formula; case; functional; remark; transition level above valence band of Al0.25Ga0.75N (+1/0) [eV]
Se atom replacing the N of an N dangling bond backed by two Si, near the Si3N4 interface on polar Al0.25Ga0.75N faces; 3.3 Å into the amorphous Si3N4 from interface 1, the metal face, (0001), of Al0.25Ga0.75N against Si3N4; HSE06; "one site in one model; a metastable level; the glass itself may hold the carrier; the carrier is trapped on other atoms nearby; this method missed its lab check"; 0.92